MgSiO3 in Pbca, Si_Mg, site 8c at 0.14 0.12 0.15, in the growth that favours it most
functional: r2SCAN with HSE06 band edges
remark: further charges may be stable
formation energy with Fermi level in mid gap: 0.99 eV

Sc2CF2 in P-3m1, F_C, in the growth that favours it most
functional: r2SCAN+rVV10 with HSE06 band edges
remark: further charges may be stable
formation energy with Fermi level in mid gap: -0.86 eV

Mg2OSe in Pmmn, F_O, in the growth that favours it most
functional: r2SCAN with HSE06 band edges
formation energy with Fermi level in mid gap: 0.05 eV

Ca3WO6 in R-3, Ni on W's site, site 3a at 0 0 0, in the growth that favours it most
functional: r2SCAN with HSE06 band edges
formation energy with Fermi level in mid gap: 2.13 eV